vdW-DF2 run on Cd6HgSe3Te4 (space group Imm2, orthorhombic), sulfur substitutional on tellurium (S_Te) (site 1 of 4), 1 in 8 (remark: doubtful: it includes the strain energy of another functional's geometry) finished: substitution energy E_sub = -0.54 eV
HSE06 run on Mg3S2Se (010) (space group Immm, orthorhombic), 13.2 Å film finished: E_vac − E_CBM = 2.61 eV
r²SCAN run on CuGaSi2O6 (space group R3, rhombohedral), neutral oxygen vacancy (V_O) (next to 1 Cu and 2 Si), 40-atom cell finished: average outward displacement of the defect's nearest neighbors = -0.267 angstrom, largest displacement magnitude among host-lattice atoms = 0.870 angstrom
MS-B86bl run on Hf2CrN3 (space group I4/mmm, tetragonal) finished: electronic DOS in a window of about ±0.2 eV centered on the Fermi energy = 0.306 states/eV per atom, electron spin polarization in an energy window around E_F = 12.20 %, largest local magnetic moment (spin contribution) = 2.845 Bohr magnetons
HSE06 run on LiTl2GaF6 (11-20) (space group P-3m1, trigonal), 11.7 Å film finished: theoretical E_g = 6.07 eV
HSE06 run on MnFeNiGa (110) (space group F-43m, cubic), 6.0 Å film (remark: doubtful) finished: vacuum work function = 4.76 eV
HSE03 run on trirutile Cr2TeO6 (001), 18.3 Å film (remark: doubtful: the cell's symmetry or starting geometry may have kept it from a lower structure) finished: theoretical E_g = 2.44 eV
BEEF-vdW run on WMoRu5Co (space group Amm2, orthorhombic) finished: electronic DOS in a window of about ±0.4 eV centered on the Fermi energy = 0.934 states/eV per atom
AM05 run on Fe2RhAu (space group I4/mmm), (100) surface, 7.6 Å film finished: magnetic moment per atom = 1.72 μB/atom
PBEsol run on Ga7HgP4As4 (space group P1), middle pair finished: theoretical electronic gap between occupied and empty levels = 0.000 eV
r²SCAN run on Mg9In4 (space group I4/m, tetragonal), calcium substitutional on magnesium (Ca_Mg) (site 3 of 3), 1 in 27 finished: lattice parameter along the a axis = 11.44 angstrom, cell length c = 4.544 angstrom, avg. dopant–NN distance (12 neighbors) = 3.263 angstrom, volume change per atom = 1.647 %
HISS run on WMoSeTe3, two-dimensional (2D) nanosheet (remark: doubtful) finished: E_vac − E_CBM = 3.94 eV